Simulation summary

Task: estimate the r²SCAN result for monoclinic Cs1 Nb1 Se3 Te1 Tl2 (#8).
Answer: enthalpy of formation -0.9 eV/atom

Task: estimate the r²SCAN+rVV10+SOC result for rhombohedral Au1 Hf1 N1 (#166) (remark: doubtful: it includes the strain energy of another functional's geometry).
Answer: enthalpy of formation -1.2 eV/atom